{"compound": "gas-phase reaction PH2(NEtMe) → PH2 + NEtMe", "method": "PBE0-D3(BJ)", "remark": "not checked against measurements", "bond dissociation energy at 298 K (as an enthalpy) [kJ/mol]": 263.1, "ΔS_rxn at 298 K and 1 bar [J/(mol K)]": 177}
{"compound": "gas-phase reaction Ge(acac)2 → Ge(acac) + acac", "system": "acac: acetylacetonato", "method": "r2SCAN-D4//PBE0-D3(BJ)", "remark": "not checked against measurements", "bond dissociation energy at 298 K (as an enthalpy) [kJ/mol]": 333.2}
{"compound": "the gas-phase reaction Fe(CO)4(NCMe) → Fe(CO)4 + MeCN", "system": "NCMe: acetonitrile", "method": "r2SCAN-D4//PBE0-D3(BJ)", "remark": "this method missed its lab check; a ground state's spin is unsure", "bond dissociation energy at 298 K (as an enthalpy) [kJ/mol]": 111.4}
{"compound": "gas-phase reaction Cr(guan)3 → Cr(guan)2 + guan", "system": "guan: N,N'-diisopropyl-2-dimethylamidoguanidinato", "method": "PBE0-D3(BJ)", "remark": "not checked against measurements", "bond dissociation energy at 298 K (as an enthalpy) [kJ/mol]": 227.0, "ΔS_rxn at 298 K and 1 bar [J/(mol K)]": 256}